DFT results

## FeNiAl2 in Fm-3m
DFT (PBE) results
computed band-gap energy: 0.0 eV

## zincblende GaP in #216
HSE06@PBE results
computed band-gap energy: 2.3 eV
experiment: band gap 2.24 eV (p-type)